ωB97X-D3(BJ) predicts that gaseous PH(NEtMe)2 (name: bis(ethylmethylamino)phosphine) has a P partial atomic charge (Hirshfeld) of 0.14 e, a Hirshfeld charge on the terminal H atom bonded to the central P of -0.02 e and a Hirshfeld charge on each ethylmethylamido ligand of -0.07 e.